Relaxed structures from a DFT study of SiH2CH3 adsorbed on Si-terminated NbSi2(10-12) precovered with 5.2 I per nm²

They can include metastable forms and reference structures, such as a clean host or a free molecule. Learned potentials proposed many of the starting structures, and made any amorphous part.

A slab (CH5I8Nb27Si61), relaxed in rev-vdW-DF2 with the first 45 atoms held:
102
Lattice="14.3393 0 0 -4.658 10.7008 0 0 0 25" pbc="T T F"
Si 10.837 1.617 6
Si 6.56 2.243 6.037
Si -0.275 5.184 6
Si 9.787 5.81 6.037
Si 2.952 8.751 6
Si -1.325 9.377 6.037
Si 13.782 0.504 6.487
Si 2.67 4.071 6.487
Si 5.897 7.638 6.487
Nb 8.364 0.541 6.881
Si 4.105 1.081 6.863
Nb 11.592 4.108 6.881
Si 7.332 4.648 6.863
Nb 0.479 7.674 6.881
Si 10.559 8.215 6.863
Nb 0.284 2.986 7.313
Nb 3.511 6.553 7.313
Nb 6.738 10.12 7.313
Nb 1.702 0.082 7.744
Nb 4.929 3.648 7.744
Nb 8.156 7.215 7.744
Si 9.119 3.031 7.763
Si -1.993 6.598 7.763
Si 1.234 10.165 7.763
Si 12.238 1.901 8.138
Si 1.126 5.468 8.138
Si 4.353 9.035 8.138
Si 6.803 2.023 8.588
Si 2.526 2.649 8.626
Si 10.03 5.59 8.588
Si 5.753 6.216 8.626
Si -1.082 9.157 8.588
Si 8.981 9.783 8.626
Si 9.748 0.911 9.076
Si -1.364 4.478 9.076
Si 1.863 8.045 9.076
Nb 4.331 0.947 9.47
Si 0.071 1.487 9.451
Nb 7.558 4.514 9.47
Si 3.298 5.054 9.451
Nb 10.785 8.081 9.47
Si 6.525 8.621 9.451
Nb 10.589 3.393 9.901
Nb -0.523 6.96 9.901
Nb 2.704 10.526 9.901
Nb 12.02 0.494 10.338
Si 5.086 3.429 10.323
Nb 0.894 4.057 10.282
Si 8.313 7.024 10.329
Nb 4.115 7.63 10.285
Si -2.789 10.557 10.312
Si 8.225 2.291 10.704
Si 11.457 5.862 10.713
Si 0.328 9.433 10.706
Si 2.704 2.42 11.224
Si 12.836 3.063 11.156
Si 5.879 5.97 11.226
Si 1.706 6.622 11.151
Si 9.246 9.589 11.163
Si 4.973 10.212 11.177
Si 5.726 1.312 11.731
Si 9.004 4.839 11.704
Si -2.165 8.46 11.729
Nb 0.319 1.409 11.989
Nb 3.487 4.959 11.996
Si 10.482 1.812 12.222
Si -0.656 5.425 12.218
Nb 6.777 8.534 12.193
Si 2.571 8.983 12.185
Nb 3.324 0.214 12.424
Nb 6.576 3.766 12.418
Nb 9.762 7.356 12.445
Nb 7.974 0.815 12.832
Nb 11.241 4.374 12.836
Nb 0.093 7.964 12.837
Si 1.122 3.878 12.898
Si 4.305 7.363 12.905
Si 12.364 0.406 12.983
Si 7.445 6.207 13.039
Si 4.207 2.759 13.107
Si -3.733 9.876 13.176
Si 8.922 3.107 13.498
Si -2.277 6.716 13.515
Si 0.988 10.274 13.499
Si 13.104 2.734 13.742
Si 1.889 6.251 13.725
Si 4.875 9.626 13.769
H 6.974 8.327 14.045
Si 8.596 8.939 14.194
H 9.266 7.339 14.281
I 3.054 1.562 15.075
I 6.378 5.09 15.107
I 6.786 0.662 15.517
I -1.145 7.797 15.535
I 10.143 4.027 15.551
C 8.627 9.097 16.068
I -0.689 2.347 16.21
I 2.328 5.64 16.154
I 5.02 8.988 16.256
H 9.687 9.104 16.368
H 8.155 10.029 16.401
H 8.118 8.244 16.537

A slab (CH5I8Nb27Si61), relaxed in rev-vdW-DF2 with the first 45 atoms held:
102
Lattice="14.3393 0 0 -4.658 10.7008 0 0 0 25" pbc="T T F"
Si 10.837 1.617 6
Si 6.56 2.243 6.037
Si -0.275 5.184 6
Si 9.787 5.81 6.037
Si 2.952 8.751 6
Si -1.325 9.377 6.037
Si 13.782 0.504 6.487
Si 2.67 4.071 6.487
Si 5.897 7.638 6.487
Nb 8.364 0.541 6.881
Si 4.105 1.081 6.863
Nb 11.592 4.108 6.881
Si 7.332 4.648 6.863
Nb 0.479 7.674 6.881
Si 10.559 8.215 6.863
Nb 0.284 2.986 7.313
Nb 3.511 6.553 7.313
Nb 6.738 10.12 7.313
Nb 1.702 0.082 7.744
Nb 4.929 3.648 7.744
Nb 8.156 7.215 7.744
Si 9.119 3.031 7.763
Si -1.993 6.598 7.763
Si 1.234 10.165 7.763
Si 12.238 1.901 8.138
Si 1.126 5.468 8.138
Si 4.353 9.035 8.138
Si 6.803 2.023 8.588
Si 2.526 2.649 8.626
Si 10.03 5.59 8.588
Si 5.753 6.216 8.626
Si -1.082 9.157 8.588
Si 8.981 9.783 8.626
Si 9.748 0.911 9.076
Si -1.364 4.478 9.076
Si 1.863 8.045 9.076
Nb 4.331 0.947 9.47
Si 0.071 1.487 9.451
Nb 7.558 4.514 9.47
Si 3.298 5.054 9.451
Nb 10.785 8.081 9.47
Si 6.525 8.621 9.451
Nb 10.589 3.393 9.901
Nb -0.523 6.96 9.901
Nb 2.704 10.526 9.901
Nb 12.012 0.506 10.287
Si 5.092 3.435 10.324
Nb 0.899 4.074 10.287
Si 8.321 7.003 10.321
Nb 4.126 7.637 10.283
Si -2.79 10.563 10.332
Si 8.225 2.297 10.704
Si 11.454 5.858 10.697
Si 0.335 9.424 10.716
Si 2.685 2.416 11.244
Si 12.836 3.078 11.15
Si 5.912 5.981 11.238
Si 1.719 6.636 11.152
Si 9.142 9.552 11.239
Si 4.952 10.206 11.15
Si 5.733 1.32 11.744
Si 8.96 4.879 11.746
Si -2.138 8.416 11.775
Nb 0.274 1.393 11.996
Nb 3.503 4.955 11.989
Nb 6.731 8.525 11.994
Si 10.478 1.865 12.182
Si -0.685 5.461 12.214
Si 2.6 8.997 12.184
Nb 3.344 0.209 12.45
Nb 6.579 3.777 12.436
Nb 9.805 7.343 12.422
Nb 8.006 0.821 12.84
Nb 11.23 4.402 12.833
Si 12.275 0.368 12.91
Si 1.137 3.951 12.902
Si 4.397 7.503 12.903
Nb 0.153 7.961 12.876
Si 4.219 2.763 13.106
Si 7.444 6.324 13.098
Si -3.674 9.885 13.107
Si 8.921 3.12 13.518
Si 1.034 10.273 13.506
Si -2.24 6.731 13.624
Si -1.116 2.902 13.729
Si 2.143 6.453 13.725
Si 5.36 10.049 13.737
H 0.267 8.05 14.876
I 3.147 1.554 15.11
I 6.393 5.096 15.107
I 9.53 8.662 15.099
Si -1.178 7.697 15.44
I 6.926 0.469 15.562
I 10.153 4.042 15.569
H -1.66 9.032 15.891
I -0.686 2.238 16.163
I 2.613 5.869 16.164
I 5.758 9.405 16.172
H -0.645 5.521 16.557
C -0.956 6.522 16.884
H -1.932 6.438 17.388
H -0.217 6.903 17.603

A slab (CH5I8Nb27Si61), relaxed in rev-vdW-DF2 with the first 45 atoms held:
102
Lattice="14.3393 0 0 -4.658 10.7008 0 0 0 25" pbc="T T F"
Si 10.837 1.617 6
Si 6.56 2.243 6.037
Si -0.275 5.184 6
Si 9.787 5.81 6.037
Si 2.952 8.751 6
Si -1.325 9.377 6.037
Si 13.782 0.504 6.487
Si 2.67 4.071 6.487
Si 5.897 7.638 6.487
Nb 8.364 0.541 6.881
Si 4.105 1.081 6.863
Nb 11.592 4.108 6.881
Si 7.332 4.648 6.863
Nb 0.479 7.674 6.881
Si 10.559 8.215 6.863
Nb 0.284 2.986 7.313
Nb 3.511 6.553 7.313
Nb 6.738 10.12 7.313
Nb 1.702 0.082 7.744
Nb 4.929 3.648 7.744
Nb 8.156 7.215 7.744
Si 9.119 3.031 7.763
Si -1.993 6.598 7.763
Si 1.234 10.165 7.763
Si 12.238 1.901 8.138
Si 1.126 5.468 8.138
Si 4.353 9.035 8.138
Si 6.803 2.023 8.588
Si 2.526 2.649 8.626
Si 10.03 5.59 8.588
Si 5.753 6.216 8.626
Si -1.082 9.157 8.588
Si 8.981 9.783 8.626
Si 9.748 0.911 9.076
Si -1.364 4.478 9.076
Si 1.863 8.045 9.076
Nb 4.331 0.947 9.47
Si 0.071 1.487 9.451
Nb 7.558 4.514 9.47
Si 3.298 5.054 9.451
Nb 10.785 8.081 9.47
Si 6.525 8.621 9.451
Nb 10.589 3.393 9.901
Nb -0.523 6.96 9.901
Nb 2.704 10.526 9.901
Nb 12.02 0.494 10.338
Si 5.086 3.429 10.323
Nb 0.894 4.057 10.282
Si 8.313 7.024 10.329
Nb 4.115 7.63 10.285
Si -2.789 10.557 10.312
Si 8.225 2.291 10.704
Si 11.457 5.862 10.713
Si 0.329 9.433 10.706
Si 2.704 2.419 11.224
Si 12.836 3.063 11.156
Si 5.879 5.97 11.226
Si 1.707 6.622 11.152
Si 9.246 9.588 11.163
Si 4.974 10.211 11.177
Si 5.726 1.312 11.731
Si 9.004 4.839 11.704
Si -2.165 8.46 11.729
Nb 0.319 1.409 11.989
Nb 3.487 4.959 11.996
Si 10.482 1.812 12.222
Si -0.656 5.425 12.217
Nb 6.776 8.533 12.193
Si 2.571 8.983 12.185
Nb 3.324 0.214 12.424
Nb 6.576 3.766 12.418
Nb 9.762 7.355 12.444
Nb 7.974 0.815 12.832
Nb 11.241 4.373 12.837
Nb 0.093 7.964 12.837
Si 1.121 3.877 12.898
Si 4.305 7.362 12.905
Si 12.364 0.406 12.984
Si 7.445 6.207 13.039
Si 4.208 2.759 13.108
Si -3.734 9.876 13.177
Si 8.922 3.108 13.498
Si -2.277 6.716 13.515
Si 0.988 10.274 13.499
Si 13.103 2.732 13.743
Si 1.887 6.248 13.725
Si 4.874 9.625 13.768
H 6.974 8.325 14.044
Si 8.598 8.94 14.194
H 9.264 7.338 14.28
I 3.053 1.562 15.075
I 6.379 5.091 15.107
I 6.787 0.663 15.517
I -1.144 7.796 15.535
I 10.143 4.027 15.552
C 8.624 9.091 16.068
I -0.688 2.347 16.211
I 2.326 5.637 16.155
I 5.018 8.983 16.255
H 9.682 9.073 16.373
H 8.172 10.034 16.401
H 8.094 8.25 16.534

A slab (CH5I8Nb27Si61), relaxed in rev-vdW-DF2 with the first 45 atoms held:
102
Lattice="14.3393 0 0 -4.658 10.7008 0 0 0 25" pbc="T T F"
Si 10.837 1.617 6
Si 6.56 2.243 6.037
Si -0.275 5.184 6
Si 9.787 5.81 6.037
Si 2.952 8.751 6
Si -1.325 9.377 6.037
Si 13.782 0.504 6.487
Si 2.67 4.071 6.487
Si 5.897 7.638 6.487
Nb 8.364 0.541 6.881
Si 4.105 1.081 6.863
Nb 11.592 4.108 6.881
Si 7.332 4.648 6.863
Nb 0.479 7.674 6.881
Si 10.559 8.215 6.863
Nb 0.284 2.986 7.313
Nb 3.511 6.553 7.313
Nb 6.738 10.12 7.313
Nb 1.702 0.082 7.744
Nb 4.929 3.648 7.744
Nb 8.156 7.215 7.744
Si 9.119 3.031 7.763
Si -1.993 6.598 7.763
Si 1.234 10.165 7.763
Si 12.238 1.901 8.138
Si 1.126 5.468 8.138
Si 4.353 9.035 8.138
Si 6.803 2.023 8.588
Si 2.526 2.649 8.626
Si 10.03 5.59 8.588
Si 5.753 6.216 8.626
Si -1.082 9.157 8.588
Si 8.981 9.783 8.626
Si 9.748 0.911 9.076
Si -1.364 4.478 9.076
Si 1.863 8.045 9.076
Nb 4.331 0.947 9.47
Si 0.071 1.487 9.451
Nb 7.558 4.514 9.47
Si 3.298 5.054 9.451
Nb 10.785 8.081 9.47
Si 6.525 8.621 9.451
Nb 10.589 3.393 9.901
Nb -0.523 6.96 9.901
Nb 2.704 10.526 9.901
Nb 12.011 0.501 10.284
Si 5.091 3.432 10.326
Nb 0.896 4.069 10.289
Si 8.319 6.998 10.324
Nb 4.126 7.635 10.282
Si -2.791 10.566 10.327
Si 8.225 2.295 10.707
Si 11.454 5.865 10.699
Si 0.337 9.43 10.706
Si 1.722 6.632 11.146
Si 4.953 10.205 11.148
Si 2.684 2.413 11.243
Si 12.843 3.074 11.175
Si 5.913 5.977 11.238
Si 9.142 9.545 11.241
Si 8.954 4.88 11.749
Si 5.735 1.31 11.751
Si -2.15 8.444 11.75
Nb 0.278 1.379 11.99
Nb 3.499 4.953 11.997
Nb 6.728 8.519 11.993
Si 10.489 1.853 12.191
Si -0.641 5.42 12.176
Si 2.589 8.989 12.175
Nb 3.351 0.206 12.44
Nb 6.575 3.773 12.439
Nb 9.805 7.34 12.433
Nb 8.008 0.811 12.844
Nb 11.224 4.39 12.83
Nb 0.122 7.946 12.842
Si 12.276 0.339 12.903
Si 1.143 3.918 12.92
Si 4.389 7.495 12.899
Si 4.214 2.758 13.107
Si 7.443 6.324 13.107
Si -3.667 9.885 13.111
Si 8.915 3.115 13.506
Si -2.196 6.676 13.513
Si 1.028 10.247 13.518
Si -1.112 2.861 13.749
Si 2.144 6.49 13.731
Si 5.328 9.996 13.734
I 3.177 1.528 15.131
I 6.391 5.085 15.109
I 9.631 8.617 15.115
I 6.941 0.452 15.564
I 10.144 4.064 15.569
I -0.934 7.564 15.566
Si -0.913 2.118 15.993
H 0.188 1.105 16.078
I 2.636 5.939 16.182
I 5.737 9.287 16.154
H 12.151 1.403 16.313
H 0.383 4.003 16.982
H -1.361 4.293 17.146
C -0.581 3.521 17.2
H -0.55 3.129 18.229

A slab (I8Nb27Si60), relaxed in rev-vdW-DF2 with the first 45 atoms held:
95
Lattice="14.3393 0 0 -4.658 10.7008 0 0 0 25" pbc="T T F"
Si 10.837 1.617 6
Si 6.56 2.243 6.037
Si -0.275 5.184 6
Si 9.787 5.81 6.037
Si 2.952 8.751 6
Si -1.325 9.377 6.037
Si 13.782 0.504 6.487
Si 2.67 4.071 6.487
Si 5.897 7.638 6.487
Nb 8.364 0.541 6.881
Si 4.105 1.081 6.863
Nb 11.592 4.108 6.881
Si 7.332 4.648 6.863
Nb 0.479 7.674 6.881
Si 10.559 8.215 6.863
Nb 0.284 2.986 7.313
Nb 3.511 6.553 7.313
Nb 6.738 10.12 7.313
Nb 1.702 0.082 7.744
Nb 4.929 3.648 7.744
Nb 8.156 7.215 7.744
Si 9.119 3.031 7.763
Si -1.993 6.598 7.763
Si 1.234 10.165 7.763
Si 12.238 1.901 8.138
Si 1.126 5.468 8.138
Si 4.353 9.035 8.138
Si 6.803 2.023 8.588
Si 2.526 2.649 8.626
Si 10.03 5.59 8.588
Si 5.753 6.216 8.626
Si -1.082 9.157 8.588
Si 8.981 9.783 8.626
Si 9.748 0.911 9.076
Si -1.364 4.478 9.076
Si 1.863 8.045 9.076
Nb 4.331 0.947 9.47
Si 0.071 1.487 9.451
Nb 7.558 4.514 9.47
Si 3.298 5.054 9.451
Nb 10.785 8.081 9.47
Si 6.525 8.621 9.451
Nb 10.589 3.393 9.901
Nb -0.523 6.96 9.901
Nb 2.704 10.526 9.901
Nb 12.01 0.501 10.289
Si 5.093 3.436 10.329
Nb 0.901 4.072 10.292
Si 8.313 7.003 10.312
Nb 4.126 7.633 10.286
Si -2.802 10.555 10.319
Si 8.226 2.297 10.708
Si 11.452 5.862 10.704
Si 0.334 9.43 10.706
Si 2.684 2.41 11.238
Si 12.845 3.057 11.156
Si 1.719 6.64 11.155
Si 9.168 9.571 11.226
Si 4.955 10.195 11.153
Si 5.921 5.986 11.263
Si -2.167 8.479 11.726
Si 5.724 1.309 11.756
Si 8.95 4.88 11.764
Nb 0.293 1.361 12.028
Nb 3.498 4.963 11.999
Nb 6.749 8.522 12.002
Si 10.48 1.858 12.175
Si -0.669 5.442 12.203
Si 2.581 8.988 12.181
Nb 3.322 0.206 12.431
Nb 6.578 3.77 12.446
Nb 9.808 7.349 12.381
Nb 8.007 0.809 12.84
Nb 11.23 4.384 12.843
Nb 0.099 7.958 12.841
Si 12.302 0.366 12.915
Si 1.157 3.96 12.91
Si 4.395 7.5 12.912
Si 4.21 2.76 13.102
Si 7.461 6.339 13.138
Si -3.787 9.753 13.217
Si 8.914 3.107 13.52
Si -2.269 6.739 13.53
Si 1.017 10.249 13.518
Si -1.066 2.951 13.737
Si 2.102 6.476 13.74
Si 5.433 10.108 13.746
I 3.155 1.526 15.1
I 6.385 5.051 15.12
I 6.958 0.411 15.563
I 10.177 3.978 15.568
I -1.044 7.713 15.558
I 5.963 9.468 16.143
I -0.63 2.311 16.16
I 2.53 5.854 16.169
